compound  space group  case  theory  atomic volume [Å³/atom]
Nb3P4  #8  -  r2SCAN+rVV10  15.9
CoTa2O7  Pnma  -  r2SCAN+U+rVV10  12.2
Ba2SrCa2(BO3)3Cl  C2221  -  r²SCAN  14.9
Si(BF4)2F2  #119  -  r²SCAN  15.2
Cu2ZnRuO4  #12  -  r²SCAN  11.7
Ni2GaAl3As2  #156  non-spin-polarized  r²SCAN  17.9
Cs2K2LiInSn3  #1  -  r²SCAN  42.2
CoFeO3  #161  -  r2SCANh  9.2